First-principles data

TiAl3N4 in P-43m by LDA -> mean density of states in a window of roughly ±0.2 eV centred on EF 0.487 states/eV per atom, largest atomic spin magnetic moment 0.000 μ_B
CaY in Pm3̄m, -3% uniaxial deformation along [110], cell otherwise fixed by PBEsol -> mean density of states in a window of roughly ±0.2 eV centred on EF 1.637 states/eV per atom, average Fermi velocity 2.390 10⁵ m/s
Co₃Cu₃Sb₂ in P4̄m2 by PBEsol -> mean density of states in a window of roughly ±0.2 eV centred on EF 0.910 states/eV per atom, spin polarization P close to the Fermi level -48.77 %
GaAlNP in Pmm2 by AM05 (remark: doubtful) -> mean density of states in a window of roughly ±0.2 eV centred on EF 0.041 states/eV per atom
In₂SSeTe, two-dimensional (2D) nanosheet by r²SCAN -> mean density of states in a window of roughly ±0.2 eV centred on EF 0.171 states/eV per atom
MoAl₃ in I4/mmm by LDA -> mean density of states in a window of roughly ±0.2 eV centred on EF 0.770 states/eV per atom, average Fermi velocity 3.075 10⁵ m/s
TiRuNiIr in P4mm by PBE -> mean density of states in a window of roughly ±0.2 eV centred on EF 0.928 states/eV per atom, average Fermi velocity 2.402 10⁵ m/s
ZrTaSi₂ in Pmm2 by PBEsol -> mean density of states in a window of roughly ±0.2 eV centred on EF 0.533 states/eV per atom, average Fermi velocity 5.601 10⁵ m/s
B2 MgAg in Pm-3m by WC -> mean density of states in a window of roughly ±0.2 eV centred on EF 0.277 states/eV per atom, average Fermi velocity 13.23 10⁵ m/s
TiVFe₂ in P4/mmm by PBEsol -> mean density of states in a window of roughly ±0.2 eV centred on EF 0.941 states/eV per atom, average Fermi velocity 2.492 10⁵ m/s, spin polarization P close to the Fermi level 58.54 %, largest atomic spin magnetic moment 0.511 μ_B
H₄FePtO₄ in P2/m, in the H₄FeNiO₄ lattice by optB86b-vdW -> mean density of states in a window of roughly ±0.2 eV centred on EF 0.852 states/eV per atom, spin polarization P close to the Fermi level -17.00 %, largest atomic spin magnetic moment 3.649 μ_B
ZnIn in Pmma, in the MgZn lattice by PBEsol -> mean density of states in a window of roughly ±0.2 eV centred on EF 0.370 states/eV per atom
LuTiTeO₆ in P312 by r²SCAN -> mean density of states in a window of roughly ±0.2 eV centred on EF 0.487 states/eV per atom
CoPtGeSi in Pmn2₁ by LDA -> mean density of states in a window of roughly ±0.2 eV centred on EF 0.205 states/eV per atom
TaNb₂N₃ in Cm, -2.4% isotropic strain within the (001) plane by PBE -> mean density of states in a window of roughly ±0.2 eV centred on EF 0.089 states/eV per atom
ordered NiGe₀.₂₅Si₀.₇₅ in Pm, +3% equibiaxial strain in (001), other strain components zero by r²SCAN -> mean density of states in a window of roughly ±0.2 eV centred on EF 0.269 states/eV per atom
Ag in Fm-3m by WC -> mean density of states in a window of roughly ±0.2 eV centred on EF 0.276 states/eV per atom, average Fermi velocity 13.88 10⁵ m/s, modulus of rigidity (Hill average) 36.86 GPa, VRH-averaged elastic modulus E 100.5 GPa, C11 145.5 GPa, C12 110.5 GPa; vs lab value: shear modulus 30.3 GPa (293 K, isotropic aggregate), Young's modulus 75.8 GPa (fcc), C11 120 GPa (fcc, single crystal, 298 K), C12 94 GPa (fcc, single crystal, 300 K)
Au₂TiMoO₆ in P4/mmm, in the Ag₂TiMoO₆ lattice by PBEsol+U (remark: doubtful) -> mean density of states in a window of roughly ±0.2 eV centred on EF 0.222 states/eV per atom
dimanganese phosphide (Mn₂P) in P6̄2m by RPBE -> mean density of states in a window of roughly ±0.2 eV centred on EF 1.010 states/eV per atom, spin polarization P close to the Fermi level 52.15 %, largest atomic spin magnetic moment 2.862 μ_B; vs lab value: ordered moment 1.68 μB (hexagonal, for Mn, 4.2 K, Mn II site)
calcium digermanide (CaGe₂) in I4/mmm by PBEsol -> mean density of states in a window of roughly ±0.2 eV centred on EF 0.421 states/eV per atom, average Fermi velocity 8.947 10⁵ m/s, modulus of rigidity (Hill average) 20.07 GPa, VRH-averaged elastic modulus E 53.76 GPa, ΔE (vs. R3̄m phase) 162.8 meV per atom, Poisson's ratio (Voigt–Reuss–Hill average) 0.339
Ta₂O₄Te in C2/m, at p = 6 GPa by PBE (remark: doubtful) -> mean density of states in a window of roughly ±0.2 eV centred on EF 0.117 states/eV per atom
SiIn in I-4m2, at 1.5 GPa by PBE -> mean density of states in a window of roughly ±0.2 eV centred on EF 0.461 states/eV per atom, average Fermi velocity 10.46 10⁵ m/s
BaPbP in P6̄m2, in the SrPbP lattice by PBEsol -> mean density of states in a window of roughly ±0.2 eV centred on EF 0.395 states/eV per atom, average Fermi velocity 6.144 10⁵ m/s
Mn₆ZnSnC₂ in P4/mmm, +2.4% [100] uniaxial strain by PBEsol -> mean density of states in a window of roughly ±0.2 eV centred on EF 0.840 states/eV per atom, spin polarization P close to the Fermi level -36.30 %, largest atomic spin magnetic moment 1.670 μ_B, strain energy per atom 7.354 meV per atom, stress along the uniaxial loading direction (positive for tension) 8.332 GPa